Calculated properties

Nb2ZrCN2 in Immm, #71 | DFT (r2SCAN) | unit-cell edge length a 3.195 angstrom | unit-cell parameter b 4.518 angstrom | c 9.503 angstrom | density ρ 7.675 g cm⁻³ | mean distance to the closest neighbouring atom 2.213 angstrom | shortest interatomic distance 2.164 angstrom
Bi2Pt2LaLu in R3m, #160 | DFT (PBE) | unit-cell edge length a 4.804 angstrom | c 23.85 angstrom
Fe3CoB4 in Pm | DFT (PBE) | unit-cell edge length a 3.971 angstrom | unit-cell parameter b 2.970 angstrom | c 5.368 angstrom | lattice angle β of the conventional cell 90.39 degrees
Ru4LaCe in F-43m, #216, Ba replacing Ce (Ba_Ce), 1 out of 4 | DFT (PBEsol) | unit-cell edge length a 7.571 angstrom | doped-site bond distance d_avg, averaged over the 16 nearest neighbours 3.258 angstrom | volume change per atom 1.864 %
Pt2GeSi, (100)-oriented film, approximately 8 Å in thickness, {110}-oriented with respect to the parent tetragonal axes | DFT (PBE) | unit-cell edge length a 4.981 angstrom | unit-cell parameter b 5.049 angstrom | mean distance to the closest neighbouring atom 2.473 angstrom | vertical distance between the top and bottom atoms 5.280 angstrom
ZrHf3O8 in P-42m, #111 | DFT (PBEsol) | unit-cell edge length a 5.036 angstrom | c 5.142 angstrom
gallium selenide, freestanding sheet | DFT (PBEsol) | unit-cell edge length a 3.746 angstrom | unit-cell parameter b 6.479 angstrom | mean distance to the closest neighbouring atom 2.445 angstrom | vertical distance between the top and bottom atoms 4.776 angstrom | mean interatomic distance between gallium and its 4 nearest neighbouring atoms 2.452 angstrom
PtSSe in P-3m1, #164 | PBE+D3(BJ) | unit-cell edge length a 3.673 angstrom | c 9.512 angstrom | density ρ 9.148 g cm⁻³ | mean distance to the closest neighbouring atom 2.449 angstrom | average interlayer distance d 4.756 angstrom
AlInCdO4 in R3m, #160, Ga replacing Al (Ga_Al), 1 out of 4 | DFT (PBE) | unit-cell edge length a 3.379 angstrom | c 27.30 angstrom | doped-site bond distance d_avg, averaged over the 5 nearest neighbours 1.989 angstrom | volume change per atom 1.172 %
CuSnO2 in P4mm, #99 | PBE+D3(BJ) | unit-cell edge length a 3.847 angstrom | c 4.131 angstrom | density ρ 5.818 g cm⁻³ | mean distance to the closest neighbouring atom 2.032 angstrom | average interlayer distance d 4.131 angstrom
Ga4Al2P3As3 in Cm, #8, C replacing P (C_P) (next to 1 Al and 3 Ga), 1 out of 9 | DFT (PBE) | unit-cell edge length a 6.777 angstrom | unit-cell parameter b 11.74 angstrom | c 6.510 angstrom | doped-site bond distance d_avg, averaged over the 4 nearest neighbours 2.047 angstrom | volume change per atom -2.843 %
zinc tin nitride in P-6m2, #187 | DFT (PBEsol) | unit-cell edge length a 3.630 angstrom | c 4.487 angstrom | density ρ 6.878 g cm⁻³ | mean distance to the closest neighbouring atom 2.096 angstrom | shortest interatomic distance 2.096 angstrom